low-density amorphous structure of InGaZnO4 at 5.53 grams per cubic centimetre, In atom (bonded to 5 O at 2.09 to 2.19 Å), pristine structure from quench run 3 | LAK on r²SCAN geometries (remark: such values missed their lab check, which had only other elements; a learned potential made the glass) | ¹¹⁵In quadrupole coupling C_Q (eQV_zz/h) -137 MHz